CdPb₃Cu₂O₆ (P4mm, No. 99)
functional: rev-vdW-DF2
density of states within about 0.4 eV of the Fermi level: 0.257 states/eV per atom
spin polarisation near the Fermi level: -3.18 %

Pt₃Ni₃Sn₂ (P4̄m2, No. 115), uniaxial strain ε = -1.6% along [110]
functional: vdW-DF-cx
remark: doubtful
density of states within about 0.2 eV of the Fermi level: 0.393 states/eV per atom